Simulation summary

harmonic transition-state theory on RPBE//rev-vdW-DF2 predicts that HF* dissociation to F* and H* on the Si-terminated Mo3Si(110) surface has a log10(kf/s⁻¹) at 200 °C of 7.8, a log10(kf/s⁻¹) at 300 °C of 8.5, a log10(kf/s⁻¹) at 400 °C of 8.9, a base-10 logarithm of the per-site reverse rate constant in s⁻¹ at 300 °C and unit coverages of 1.3 and a log10 of the reactive uptake coefficient per gas-surface collision at T = 300 °C of -5.6.
harmonic transition-state theory on r²SCAN+rVV10//rev-vdW-DF2 gives CH3O* → HCHO* + H* on the Al-terminated RuAl(100) surface (remark: the same calculation in rev-vdW-DF2 missed its lab check on barriers; a structure isn't fully relaxed) a log10(kf/s⁻¹) at 200 °C of -2.1, a log10(kf/s⁻¹) at 300 °C of 0.6, a log10(kf/s⁻¹) at 400 °C of 2.4 and a base-10 logarithm of the per-site reverse rate constant in s⁻¹ at 300 °C and unit coverages of 7.1.
harmonic transition-state theory on optB88-vdW//rev-vdW-DF2 predicts that the reaction Ta(N(CH3)2)3(NH3)* → Ta(HN(CH3)2)(N(CH3)2)2(NH2)* on N-terminated ε-TaN(10-11) (remark: the same calculation in rev-vdW-DF2 missed its lab check on barriers) has a log10(kf/s⁻¹) at 200 °C of 5.6, a log10(kf/s⁻¹) at 300 °C of 6.9, a log10(kf/s⁻¹) at 400 °C of 7.8 and a log10 of the reverse rate constant in s⁻¹ at 300 °C of 5.4.
harmonic transition-state theory on r²SCAN+rVV10//rev-vdW-DF2 predicts that the elementary step CH2* → CH* + H* on the Si-terminated (011) surface of PtSi (axes b < a < c) (remark: the same calculation in rev-vdW-DF2 missed its lab check on barriers) has a log10(kf/s⁻¹) at 200 °C of -5.5, a log10(kf/s⁻¹) at 300 °C of -2.2 and a log10(kf/s⁻¹) at 400 °C of 0.1.
harmonic transition-state theory on RPBE//rev-vdW-DF2 gives *CH3CH(CH3)NC → *CH3CH(CH2)NC + *H over Ni(111) a log10(kf/s⁻¹) at 200 °C of -0.5, a log10(kf/s⁻¹) at 300 °C of 1.7, a log10(kf/s⁻¹) at 400 °C of 3.3 and a base-10 logarithm of the per-site reverse rate constant in s⁻¹ at 300 °C and unit coverages of 8.8.
harmonic transition-state theory on r²SCAN+rVV10//rev-vdW-DF2 gives the reaction (Cp)* → cyclo[CCHCHCHCH]* + H* on Rh(111) precovered with 4.0 CO per nm² (1.01 nm² cell) (remark: the same calculation in rev-vdW-DF2 missed its lab check on clean surfaces' barriers; the slab's lower magnetic state isn't used) a log10(kf/s⁻¹) at 200 °C of 1.5, a log10(kf/s⁻¹) at 300 °C of 3.6, a log10(kf/s⁻¹) at 400 °C of 5.1 and a base-10 logarithm of the per-site reverse rate constant in s⁻¹ at 300 °C and unit coverages of 9.2.
harmonic transition-state theory on r²SCAN+rVV10//rev-vdW-DF2 gives the reaction Ti(NH2)CpCl* → Ti(NH2)(Cp)* + Cl* on N/Ti-terminated TiN(100) (remark: the same calculation in rev-vdW-DF2 missed its lab check on barriers) a log10(kf/s⁻¹) at 200 °C of 5.8, a log10(kf/s⁻¹) at 300 °C of 7.0, a log10(kf/s⁻¹) at 400 °C of 7.9 and a base-10 logarithm of the per-site reverse rate constant in s⁻¹ at 300 °C and unit coverages of 11.8.
harmonic transition-state theory on rev-vdW-DF2 predicts that *CCHCHCHCCHC → *CCHCCHCHCC + *H over Ru(10-11) (remark: this method missed its lab check on barriers) has a log10(kf/s⁻¹) at 200 °C of 5.3, a log10(kf/s⁻¹) at 300 °C of 6.7, a log10(kf/s⁻¹) at 400 °C of 7.8 and a base-10 logarithm of the per-site reverse rate constant in s⁻¹ at 300 °C and unit coverages of 6.3.
harmonic transition-state theory on rev-vdW-DF2 predicts that the reaction CH3NCH* → CH3N* + CH* on Al/Rh-terminated RhAl(110) (remark: this method missed its lab check on barriers) has a log10(kf/s⁻¹) at 200 °C of -2.5, a log10(kf/s⁻¹) at 300 °C of 0.2, a log10(kf/s⁻¹) at 400 °C of 2.1 and a base-10 logarithm of the per-site reverse rate constant in s⁻¹ at 300 °C and unit coverages of 3.7.
harmonic transition-state theory on RPBE//rev-vdW-DF2 predicts that the reaction Mo((CH3)3CN)2(N(CH3)2)2(NH)* → Mo((CH3)3CN)2(HN(CH3)2)(N(CH3)2)N* on Mo/N-terminated β-Mo2N(001) (remark: further bonds break past the saddle) has a log10(kf/s⁻¹) at 200 °C of 1.0, a log10(kf/s⁻¹) at 300 °C of 3.0, a log10(kf/s⁻¹) at 400 °C of 4.4 and a log10 of the reverse rate constant in s⁻¹ at 300 °C of 6.1.
harmonic transition-state theory on optB88-vdW//rev-vdW-DF2 predicts that *CCCHCHCHCHCHO → *CHCHCHCHCHCC + *O over Cu(111) (remark: the same calculation in rev-vdW-DF2 missed its lab check on barriers) has a log10(kf/s⁻¹) at 200 °C of -4.0, a log10(kf/s⁻¹) at 300 °C of -0.9, a log10(kf/s⁻¹) at 400 °C of 1.2 and a base-10 logarithm of the per-site reverse rate constant in s⁻¹ at 300 °C and unit coverages of 5.5.
harmonic transition-state theory on r²SCAN+rVV10//rev-vdW-DF2 gives TaF4* → TaF3* + F* on the Al-terminated Al3Ta(110) surface (remark: the same calculation in rev-vdW-DF2 missed its lab check on barriers) a log10(kf/s⁻¹) at 200 °C of 6.2, a log10(kf/s⁻¹) at 300 °C of 7.3, a log10(kf/s⁻¹) at 400 °C of 8.1 and a base-10 logarithm of the per-site reverse rate constant in s⁻¹ at 300 °C and unit coverages of 10.6.
harmonic transition-state theory on rev-vdW-DF2 gives the reaction Hf(CH3)2* → Hf(CH2)(CH3)* + H* on Hf/N-terminated HfN(100) (remark: this method missed its lab check on barriers; the program warned about an electronic state; the barrier may be too low, as DFT didn't follow the whole path) a log10(kf/s⁻¹) at 200 °C of 6.4, a log10(kf/s⁻¹) at 300 °C of 7.6, a log10(kf/s⁻¹) at 400 °C of 8.4 and a base-10 logarithm of the per-site reverse rate constant in s⁻¹ at 300 °C and unit coverages of 7.2.
harmonic transition-state theory on r²SCAN+rVV10//rev-vdW-DF2 predicts that the reaction Ir(acac)(CO)2* + H* → Ir(CO)2* + Hacac* on Ir(211) (Hacac: acetylacetone (enol), acac: acetylacetonate) (remark: the same calculation in rev-vdW-DF2 missed its lab check on barriers) has a log10 of the forward rate coefficient in s⁻¹ per surface site at 200 °C, for unit coverages of the reactants of -9.3, a log10 of the forward rate coefficient in s⁻¹ per surface site at 300 °C, for unit coverages of the reactants of -5.3, a log10 of the forward rate coefficient in s⁻¹ per surface site at 400 °C, for unit coverages of the reactants of -2.5 and a base-10 logarithm of the per-site reverse rate constant in s⁻¹ at 300 °C and unit coverages of -3.9.
harmonic transition-state theory on rev-vdW-DF2 gives the reaction Me-amd* → CH3CNCH3* + CH3N* on Ni/Si-terminated NiSi(111) (Me-amd: N,N'-dimethylacetamidinate) (remark: this method missed its lab check on barriers) a log10(kf/s⁻¹) at 200 °C of 8.3, a log10(kf/s⁻¹) at 300 °C of 9.1, a log10(kf/s⁻¹) at 400 °C of 9.7 and a base-10 logarithm of the per-site reverse rate constant in s⁻¹ at 300 °C and unit coverages of 3.7.
harmonic transition-state theory on r²SCAN+rVV10//rev-vdW-DF2 predicts that the reaction Ni(tmeda)Cl* + AlH(CH3)2Cl* → Ni(tmeda)(CH3)Cl* + AlH(CH3)Cl* on Al/Ni-terminated NiAl(110) (tmeda: tetramethylethylenediamine) (remark: the same calculation in rev-vdW-DF2 missed its lab check on barriers; only an estimate, as no saddle converged; further bonds break past the saddle) has a log10 of the forward rate coefficient in s⁻¹ per surface site at 200 °C, for unit coverages of the reactants of 0.8, a log10 of the forward rate coefficient in s⁻¹ per surface site at 300 °C, for unit coverages of the reactants of 2.9 and a log10 of the forward rate coefficient in s⁻¹ per surface site at 400 °C, for unit coverages of the reactants of 4.4.
harmonic transition-state theory on rev-vdW-DF2 predicts that *CHCHCHCHC → *CHCHCCHC + *H over Co(0001) (remark: this method missed its lab check on barriers) has a log10(kf/s⁻¹) at 200 °C of 8.5, a log10(kf/s⁻¹) at 300 °C of 9.3, a log10(kf/s⁻¹) at 400 °C of 9.9 and a base-10 logarithm of the per-site reverse rate constant in s⁻¹ at 300 °C and unit coverages of 8.9.
harmonic transition-state theory on RPBE//rev-vdW-DF2 gives the reaction SiF* → F* + Si* on Si-terminated NiSi2(111) a log10(kf/s⁻¹) at 200 °C of 7.1, a log10(kf/s⁻¹) at 300 °C of 8.1, a log10(kf/s⁻¹) at 400 °C of 8.7 and a base-10 logarithm of the per-site reverse rate constant in s⁻¹ at 300 °C and unit coverages of 2.6.
harmonic transition-state theory on optB88-vdW//rev-vdW-DF2 gives splitting of SiF(CH3)2* into co-products SiFCH3* and CH3* on the (110) face of tungsten (remark: the same calculation in rev-vdW-DF2 missed its lab check on barriers) a log10(kf/s⁻¹) at 200 °C of 6.9, a log10(kf/s⁻¹) at 300 °C of 7.9, a log10(kf/s⁻¹) at 400 °C of 8.7 and a base-10 logarithm of the per-site reverse rate constant in s⁻¹ at 300 °C and unit coverages of 4.6.
harmonic transition-state theory on r²SCAN+rVV10//rev-vdW-DF2 predicts that SiI2CH3(a) → CH3(a) + SiI2(a) at the Si-terminated MoSi2(112) surface, tetragonal polymorph (remark: the same calculation in rev-vdW-DF2 missed its lab check on barriers; only an estimate, as no saddle converged) has a log10(kf/s⁻¹) at 200 °C of 1.1, a log10(kf/s⁻¹) at 300 °C of 3.2 and a log10(kf/s⁻¹) at 400 °C of 4.6.
harmonic transition-state theory on r²SCAN+rVV10//rev-vdW-DF2 predicts that H elimination from cyclo[CH2CH2CH2CHCHCH]* on Mo(110) to give chd* + H* (chd: 1,3-cyclohexadiene) (remark: the same calculation in rev-vdW-DF2 missed its lab check on barriers) has a log10(kf/s⁻¹) at 200 °C of 10.6, a log10(kf/s⁻¹) at 300 °C of 11.0, a log10(kf/s⁻¹) at 400 °C of 11.4 and a base-10 logarithm of the per-site reverse rate constant in s⁻¹ at 300 °C and unit coverages of 4.9.
harmonic transition-state theory on RPBE//rev-vdW-DF2 gives the reaction HI* + O* → OH* + I* on Ru/Si-terminated CsCl-type RuSi(110) (remark: no saddle was found on the path) a log10 of the forward rate coefficient in s⁻¹ per surface site at 200 °C, for unit coverages of the reactants of 13.0, a log10 of the forward rate coefficient in s⁻¹ per surface site at 300 °C, for unit coverages of the reactants of 13.1, a log10 of the forward rate coefficient in s⁻¹ per surface site at 400 °C, for unit coverages of the reactants of 13.1 and a base-10 logarithm of the per-site reverse rate constant in s⁻¹ at 300 °C and unit coverages of 0.8.
harmonic transition-state theory on rev-vdW-DF2 predicts that the reaction MoI4* + Si* → MoI3* + SiI* on Si-terminated Mo5Si3(110) (remark: this method missed its lab check on barriers) has a log10 of the forward rate coefficient in s⁻¹ per surface site at 200 °C, for unit coverages of the reactants of 7.6, a log10 of the forward rate coefficient in s⁻¹ per surface site at 300 °C, for unit coverages of the reactants of 8.5, a log10 of the forward rate coefficient in s⁻¹ per surface site at 400 °C, for unit coverages of the reactants of 9.2 and a base-10 logarithm of the per-site reverse rate constant in s⁻¹ at 300 °C and unit coverages of -8.2.
harmonic transition-state theory on rev-vdW-DF2 predicts that the reaction AlH2(Cp)* → AlH2* + (Cp)* on Al-terminated θ-CuAl2(001) (remark: this method missed its lab check on barriers) has a log10(kf/s⁻¹) at 200 °C of 9.4, a log10(kf/s⁻¹) at 300 °C of 9.7, a log10(kf/s⁻¹) at 400 °C of 9.9, a base-10 logarithm of the per-site reverse rate constant in s⁻¹ at 300 °C and unit coverages of 8.1 and a log10 of the reactive uptake coefficient per gas-surface collision at T = 300 °C of 0.0.
harmonic transition-state theory on rev-vdW-DF2 predicts that SiHF2* → SiHF* + F* on the Si-terminated TaSi2(10-12) surface (remark: this method missed its lab check on barriers; the surface itself rearranges) has a log10(kf/s⁻¹) at 200 °C of 10.0, a log10(kf/s⁻¹) at 300 °C of 10.4, a log10(kf/s⁻¹) at 400 °C of 10.8 and a base-10 logarithm of the per-site reverse rate constant in s⁻¹ at 300 °C and unit coverages of 10.0.
harmonic transition-state theory on optB88-vdW//rev-vdW-DF2 gives CH2NH* → CH2N* + H* on the Al-terminated Al3Ti(110) surface (remark: the same calculation in rev-vdW-DF2 missed its lab check on barriers) a log10(kf/s⁻¹) at 200 °C of 6.4, a log10(kf/s⁻¹) at 300 °C of 7.6, a log10(kf/s⁻¹) at 400 °C of 8.5, a base-10 logarithm of the per-site reverse rate constant in s⁻¹ at 300 °C and unit coverages of 2.8 and a log10 of the reactive uptake coefficient per gas-surface collision at T = 300 °C of 0.0.
harmonic transition-state theory on r²SCAN+rVV10//rev-vdW-DF2 predicts that the reaction CCC* → C2* + C* on Si-terminated CoSi2(111) (remark: the same calculation in rev-vdW-DF2 missed its lab check on barriers; the surface itself rearranges) has a log10(kf/s⁻¹) at 200 °C of 4.8, a log10(kf/s⁻¹) at 300 °C of 6.3, a log10(kf/s⁻¹) at 400 °C of 7.4 and a base-10 logarithm of the per-site reverse rate constant in s⁻¹ at 300 °C and unit coverages of 9.5.
harmonic transition-state theory on r²SCAN+rVV10//rev-vdW-DF2 gives the dissociation of SiI3N(C(CH3)(NCH(CH3)2))(CH(CH3)2)* into SiI2N(C(CH3)(NCH(CH3)2))(CH(CH3)2)* and I* on Co/Si-terminated CoSi(100) (remark: the same calculation in rev-vdW-DF2 missed its lab check on barriers; an adsorbate has partly split; a lower, chelated state may have been missed; only an estimate, as no saddle converged; the slab's lower magnetic state isn't used) a log10(kf/s⁻¹) at 200 °C of 11.2, a log10(kf/s⁻¹) at 300 °C of 11.4 and a log10(kf/s⁻¹) at 400 °C of 11.5.
harmonic transition-state theory on RPBE//rev-vdW-DF2 predicts that the reaction cyclo[C(CH2)CCCHCH]* → CH2C(C)CHCHC* on Sc/Si-terminated ScSi(010) (axes c < a < b) has a log10(kf/s⁻¹) at 200 °C of 2.6, a log10(kf/s⁻¹) at 300 °C of 4.5, a log10(kf/s⁻¹) at 400 °C of 5.8 and a log10 of the reverse rate constant in s⁻¹ at 300 °C of 9.1.